First-principles data

According to PBEsol on HSE06 geometries, the Ca–vacancy complex (Ca_Hf–V_O) in monoclinic HfO2 (P21/c) (charge -1, spin 1/2, on the O site with 3 Hf at a mean 2.08 Å, about C1 symmetry) has a spin population summed over all Ca atoms of 0.12 electrons, a spin population summed over all Hf atoms of 0.56 electrons and a spin population summed over all O atoms of 0.31 electrons. At the PBEsol on HSE06 geometries level, the Ca–S complex (Ca_Ga–S_N) in GaN (charge +1, spin 1/2, about Cs symmetry) shows a spin population summed over all Ca atoms of 0.03 electrons, a spin population summed over all Ga atoms of 0.00 electrons, a spin population summed over all N atoms of 0.96 electrons and a spin population summed over all S atoms of 0.01 electrons.